* C_i near the nitrided SiO2/4H-SiC(11-20) interface, 2.3 Å into the 4H-SiC from interface 2, bonded to 1 C + 1 N + 1 Si at charge +2, bonded to 4 Si at charge -1: HSE06 (remark: one site in one model; the defect moves or rebonds away from this site; its depth differs with its charge; this method missed its lab check) isotropic part of the C-13 hyperfine tensor on the atom with the most spin, charge state -1 70.9 MHz
* Si-site vacancy in the interface region of Al2O3 on a 4H-SiC(0001) substrate, 4H-SiC (0001) (Si face) against Al2O3, interface 1, 0.8 Å deep on the 4H-SiC side, C_3O_1 site: HSE06 (remark: one site in one model; this method missed its lab check) isotropic part of the C-13 hyperfine tensor on the atom with the most spin, charge state -2 59.1 MHz
* carbon interstitial near the heterointerface of an amorphous Al2O3 film on amorphous InGaZn4O7, within the a-Al2O3 film, 2.0 Å away from interface no. 2, (1 Al, 2 O)-coordinated at net charge +2, (2 Al, 1 O)-coordinated at net charge 0: HSE06 (remark: one site in one model; this method missed its lab check) isotropic part of the C-13 hyperfine tensor on the atom with the most spin, charge state +1 152.6 MHz
* C_O-H complex near the a-HfO2/a-In2O3 interface, at a depth of 2.3 Å in amorphous In2O3 from interface 1: HSE06 (remark: one site in one model; this method missed its lab check) isotropic part of the C-13 hyperfine tensor on the atom with the most spin, charge state +4 51.8 MHz